First-principles data

crystal & case & functional & remark & log10 of the reaction probability per collision from the gas (300 °C, if the layer doesn't block it) \\
\hline
Mo((CH$_3$)$_3$CN)2(N(CH$_3$)$_2$)2* → Mo((CH$_3$)$_3$CN)2(N(CH$_3$)$_2$)* + N(CH$_3$)$_2$* step on Mo(110) with a preadsorbed CO layer of 9.1 nm⁻² & supercell area of 1.75 nm² & harmonic transition-state theory on rev-vdW-DF2 & this method missed its lab check on clean surfaces' barriers; any barrier to entering the layer is left out; may be too fast, as any rise to the separated fragments isn't counted & 0.0 \\
reaction Ru(dmbd)(CO)3* → Ru(CH3C(CH)C(CH2)CH3)(CO)3* + H* on Ru(10-15) precovered with 11.8 H per nm² & 1.69 nm² cell, dmbd: 2,3-dimethylbutadiene & harmonic transition-state theory on optB88-vdW//rev-vdW-DF2 & the same calculation in rev-vdW-DF2 missed its lab check on clean surfaces' barriers; may be too fast, as any rise to the separated fragments isn't counted & 0.0 \\